Simulation summary

ordered Sr$_{0.25}$Ca$_{0.75}$SnO$_3$ (Pm), In-for-Sn substitution (InSn) (site 2 of 2), 1 in 8 / r2SCAN / substitution energy: 2.58 eV
Hf$_3$Cu$_2$Al$_7$ (C2/m), Pd-for-Cu substitution (PdCu), 1 in 6 / r2SCAN / substitution energy: -1.55 eV
delta-Sb$_2$Te, I-for-Te substitution (ITe) (6-fold site), 1 in 12 / OFR2 (remark: doubtful: it includes the strain energy of another functional's geometry) / substitution energy: 0.21 eV
Mn$_3$Co (Fm-3m), Fe-for-Mn substitution (FeMn) (next to 8 Mn), 1 in 24 / PET-OMat-S (machine-learned potential) / substitution energy: 0.17 eV